Task: estimate the HSE result for an Si2=N• dangling bond near the Si$_3$N$_4$/polar GaN interfaces (4.8 Å into the amorphous Si3N4 from interface 2, the N face, (000-1), of GaN against Si3N4, total charge 0, reaction: N-H + H′2 → N-H′ + HH′) (remark: one path at one site in one model; not checked against measurements).
Answer: energy of the initial state relative to the neutral passivated site alone and H2 in the gas 0.65 eV and energy of the final state relative to the neutral passivated site alone and H2 in the gas 0.65 eV